First-principles data

[r2SCAN+rVV10] NiRhSe4 (P2/m, #10): exfoliation energy normalised by in-plane area = 40.9 meV Å⁻², per-atom exfoliation energy = 154 meV atom⁻¹, single-layer electronic density of states at the Fermi energy = 0.57 per eV per atom, work function W of the 2D sheet = 5.60 eV, layer thickness between outermost atomic planes = 2.77 Å
[r2SCAN+rVV10] Ca3PtSr (Pmn21, #31): exfoliation energy normalised by in-plane area = 56.7 meV Å⁻², per-atom exfoliation energy = 305 meV atom⁻¹, single-layer electronic density of states at the Fermi energy = 0.75 per eV per atom, work function W of the 2D sheet = 2.69 eV, layer thickness between outermost atomic planes = 4.97 Å
[r2SCAN+rVV10] As2Hg (C2/m, #12): exfoliation energy normalised by in-plane area = 25.7 meV Å⁻², per-atom exfoliation energy = 169 meV atom⁻¹, exfoliation energy E_exf referenced to a more stable stacking sequence = 31.6 meV Å⁻²
[r2SCAN+rVV10] Co3PdSe8 (C2/m): exfoliation energy normalised by in-plane area = 37.7 meV Å⁻², per-atom exfoliation energy = 137 meV atom⁻¹, exfoliation energy E_exf with the layer frozen at its bulk geometry = 48.8 meV Å⁻², exfoliation energy E_exf referenced to a more stable stacking sequence = 38.3 meV Å⁻², single-layer electronic density of states at the Fermi energy = 0.63 per eV per atom
[r2SCAN+rVV10] CdHfCl6 (P-31c): exfoliation energy normalised by in-plane area = 11.1 meV Å⁻², per-atom exfoliation energy = 50 meV atom⁻¹, ionisation energy I of the free-standing layer = 8.34 eV
[r2SCAN+rVV10] Ba2IrSr (Cmcm, #63): exfoliation energy normalised by in-plane area = 44.7 meV Å⁻², per-atom exfoliation energy = 243 meV atom⁻¹, single-layer electronic density of states at the Fermi energy = 0.62 per eV per atom, work function W of the 2D sheet = 2.80 eV, layer thickness between outermost atomic planes = 4.45 Å
[r2SCAN+rVV10] Nb2PtS6 (C2/m, #12): exfoliation energy normalised by in-plane area = 23.1 meV Å⁻², per-atom exfoliation energy = 77 meV atom⁻¹, single-layer electronic density of states at the Fermi energy = 0.13 per eV per atom, energy overlap between the valence and conduction bands of a single layer = 0.51 eV, work function W of the 2D sheet = 5.74 eV
[r2SCAN+rVV10] Br4NaSb (C2/c, #15): exfoliation energy normalised by in-plane area = 12.1 meV Å⁻², per-atom exfoliation energy = 49 meV atom⁻¹, ionisation energy I of the free-standing layer = 6.96 eV, χ (monolayer) = 3.85 eV
[r2SCAN+rVV10] AlAuS2 (Cmme, #67): exfoliation energy normalised by in-plane area = 16.4 meV Å⁻², per-atom exfoliation energy = 87 meV atom⁻¹, exfoliation energy E_exf with the layer frozen at its bulk geometry = 19.7 meV Å⁻², ionisation energy I of the free-standing layer = 6.49 eV
[r2SCAN+rVV10] F6In2Si (Fmmm, #69): exfoliation energy normalised by in-plane area = 14.6 meV Å⁻², per-atom exfoliation energy = 35 meV atom⁻¹, ionisation energy I of the free-standing layer = 6.30 eV, χ (monolayer) = 2.00 eV
[r2SCAN+rVV10] Ge8SSe7 (P-1, #2): exfoliation energy normalised by in-plane area = 29.7 meV Å⁻², per-atom exfoliation energy = 127 meV atom⁻¹, ionisation energy I of the free-standing layer = 5.08 eV, χ (monolayer) = 3.38 eV, layer thickness between outermost atomic planes = 2.63 Å
[r2SCAN+rVV10] C10H8Cl2Cu2N2 (P21/c): exfoliation energy normalised by in-plane area = 19.1 meV Å⁻², per-atom exfoliation energy = 37 meV atom⁻¹, ionisation energy I of the free-standing layer = 3.82 eV, χ (monolayer) = 3.21 eV
[r2SCAN+rVV10] Au2IrSr8 (C2/m, #12): exfoliation energy normalised by in-plane area = 43.0 meV Å⁻², per-atom exfoliation energy = 244 meV atom⁻¹, single-layer electronic density of states at the Fermi energy = 0.64 per eV per atom, work function W of the 2D sheet = 2.67 eV, layer thickness between outermost atomic planes = 5.16 Å
[r2SCAN+rVV10] NbS4Te (P-1, #2): exfoliation energy normalised by in-plane area = 19.8 meV Å⁻², per-atom exfoliation energy = 86 meV atom⁻¹, ionisation energy I of the free-standing layer = 5.29 eV
[r2SCAN+rVV10] Ni2Se3Ta (P21/m, #11): exfoliation energy normalised by in-plane area = 22.8 meV Å⁻², per-atom exfoliation energy = 69 meV atom⁻¹, single-layer electronic density of states at the Fermi energy = 0.36 per eV per atom, work function W of the 2D sheet = 5.06 eV, layer thickness between outermost atomic planes = 3.58 Å
[r2SCAN+rVV10] PdSeTe (P3m1, #156): exfoliation energy normalised by in-plane area = 40.7 meV Å⁻², per-atom exfoliation energy = 179 meV atom⁻¹, ΔV_vac across the monolayer = 0.87 eV, layer thickness between outermost atomic planes = 2.73 Å
[r2SCAN+rVV10] arsenic(III) selenide (As2Se3) (P-3m1, #164): exfoliation energy normalised by in-plane area = 19.9 meV Å⁻², per-atom exfoliation energy = 49 meV atom⁻¹, exfoliation energy E_exf referenced to a more stable stacking sequence = 20.9 meV Å⁻², ionisation energy I of the free-standing layer = 5.49 eV
[r2SCAN+rVV10] Au2P2Se6 (C2/m, #12): exfoliation energy normalised by in-plane area = 16.6 meV Å⁻², per-atom exfoliation energy = 60 meV atom⁻¹, work function W of the 2D sheet = 5.14 eV, layer thickness between outermost atomic planes = 3.78 Å, bulk layer spacing d = 6.80 Å
[r2SCAN+rVV10] magnesium telluride (MgTe) (R-3m, #166): exfoliation energy normalised by in-plane area = 6.9 meV Å⁻², per-atom exfoliation energy = 32 meV atom⁻¹, exfoliation energy E_exf referenced to a more stable stacking sequence = 12.7 meV Å⁻²
[r2SCAN+rVV10] plutonium(III) iodide (PuI3) (Cmcm, #63): exfoliation energy normalised by in-plane area = 14.9 meV Å⁻², per-atom exfoliation energy = 79 meV atom⁻¹, ionisation energy I of the free-standing layer = 5.84 eV, χ (monolayer) = 5.25 eV
[r2SCAN+rVV10] tungsten telluride (WTe2) (C2/m, #12): exfoliation energy normalised by in-plane area = 20.8 meV Å⁻², per-atom exfoliation energy = 76 meV atom⁻¹, single-layer electronic density of states at the Fermi energy = 0.13 per eV per atom, energy overlap between the valence and conduction bands of a single layer = 0.06 eV, work function W of the 2D sheet = 4.64 eV
[r2SCAN+rVV10] molybdenum dioxydifluoride (MoO2F2) (Pmc21, #26) (remark: The exfoliation energy lies outside the usual range, so it may be wrong): exfoliation energy normalised by in-plane area = 3.3 meV Å⁻², per-atom exfoliation energy = 10 meV atom⁻¹, ionisation energy I of the free-standing layer = 9.30 eV, χ (monolayer) = 6.26 eV
[r2SCAN+rVV10] SSeTa (P3m1, #156): exfoliation energy normalised by in-plane area = 23.8 meV Å⁻², per-atom exfoliation energy = 81 meV atom⁻¹, single-layer electronic density of states at the Fermi energy = 0.51 per eV per atom, ΔV_vac across the monolayer = 0.35 eV, layer thickness between outermost atomic planes = 3.15 Å
[r2SCAN+rVV10] dibarium nitride (Ba2N) (P-3m1, #164): exfoliation energy normalised by in-plane area = 49.8 meV Å⁻², per-atom exfoliation energy = 227 meV atom⁻¹, single-layer electronic density of states at the Fermi energy = 1.03 per eV per atom, work function W of the 2D sheet = 3.23 eV, layer thickness between outermost atomic planes = 3.00 Å